First-principles data

Within PBEsol, TaMoCN (P-6m2) is found to have an atomic volume of 12.1 A^3/atom.
ScTaC2 (R-3m) was studied in PBEsol, where its atomic volume equals 11.5 A^3/atom.